Simulation summary

H_i defect in amorphous In-Ga-Mg oxide, cation ratio In:Ga:Mg = 1:1:1, realization no. 3 of the 154-atom cell; r2SCAN + transition-state theory (remark: a learned potential made the glass; the activation energy is too high, to judge by measurements on In-Ga-Zn oxides); effective activation energy of defect diffusion, charge state +1, 100 to 400 °C: 1.54 eV; log10 of the Arrhenius prefactor of the diffusivity in cm²/s for charge +1 between 100 and 400 °C: -1.0
interstitial H in amorphous In2O3, 180-atom sample no. 7; HSE06 + transition-state theory with r2SCAN prefactors (remark: a learned potential made the glass; the activation energy is too high, to judge by measurements); effective activation energy of defect diffusion, charge state +1, 100 to 400 °C: 1.09 eV; log10 of the Arrhenius prefactor of the diffusivity in cm²/s for charge +1 between 100 and 400 °C: -2.3
H_i defect in amorphous In-Sn-Zn oxide, cation ratio In:Sn:Zn = 3:1:2, realization no. 6 of the 145-atom cell; HISS + transition-state theory with r2SCAN prefactors (remark: a learned potential made the glass; the activation energy is too high, to judge by measurements on In-Ga-Zn oxides); effective activation energy of defect diffusion, charge state +1, 100 to 400 °C: 1.21 eV; log10 of the Arrhenius prefactor of the diffusivity in cm²/s for charge +1 between 100 and 400 °C: -0.9
interstitial H in amorphous In-Si-O with an In/Si atomic ratio of 14/1, realization no. 3 of the 152-atom cell; r2SCAN + transition-state theory (remark: a learned potential made the glass; the activation energy is too high, to judge by measurements on In-Ga-Zn oxides); effective activation energy of defect diffusion, charge state +1, 100 to 400 °C: 1.31 eV; log10 of the Arrhenius prefactor of the diffusivity in cm²/s for charge +1 between 100 and 400 °C: -1.1
an O vacancy in amorphous Ga2O3, 180-atom sample no. 4; HISS + transition-state theory with r2SCAN prefactors (remark: a learned potential made the glass; not checked against measurements; corrected for the glass's own relaxation; a lower path may be missing); effective activation energy of defect diffusion, charge state +2, 100 to 400 °C: 1.66 eV; log10 of the Arrhenius prefactor of the diffusivity in cm²/s for charge +2 between 100 and 400 °C: -1.2